{"formula": "cobalt trifluoride (CoF3)", "sg": "C2/c", "xc": "r²SCAN+U", "density [g/cm³]": 4.01, "lab value": "CoF3 (hexagonal, R-3c): density 3.88 g/cm³"}
{"formula": "La2CI2", "sg": "P2/m", "xc": "r²SCAN+rVV10", "density [g/cm³]": 5.34, "cohesive energy [eV/atom]": 4.97}
{"formula": "Ta2Hf3N3", "sg": "I4/mmm", "xc": "r²SCAN", "density [g/cm³]": 14.53, "cohesive energy [eV/atom]": 7.59, "states at Fermi level [per eV per atom]": 0.33}
{"formula": "V3BaS6", "sg": "P-31m", "xc": "r²SCAN", "density [g/cm³]": 3.44, "energy above competing phases [meV/atom]": 43, "cohesive energy [eV/atom]": 4.79, "states at Fermi level [per eV per atom]": 0.42}
{"formula": "Mn2K7O6I3", "sg": "P-6", "xc": "r²SCAN", "density [g/cm³]": 2.45, "energy above competing phases [meV/atom]": 34, "cohesive energy [eV/atom]": 3.68}
{"formula": "FeRuO4", "sg": "P21/c", "xc": "r²SCAN+U", "density [g/cm³]": 5.81, "energy above competing phases [meV/atom]": -17}
{"formula": "CuK4O2I2", "sg": "Fmmm", "xc": "r²SCAN+rVV10", "density [g/cm³]": 3.25, "cohesive energy [eV/atom]": 3.22}
{"formula": "ScNaTeSe", "sg": "P3m1", "xc": "r²SCAN+rVV10", "density [g/cm³]": 4.45, "energy above competing phases [meV/atom]": 27, "cohesive energy [eV/atom]": 4.24}